First-principles data

H at a regular Si–Si bond near the interface of SiO2 on relaxed (unstrained) Si0.25Ge0.75(001), 0.7 Å into the Si0.25Ge0.75 from interface 2 / TASK (remark: one site in one model; a metastable level in HSE06; the same calculation in HSE06 missed its lab check) / transition level above valence band of Si0.25Ge0.75 (+1/0) 0.26 eV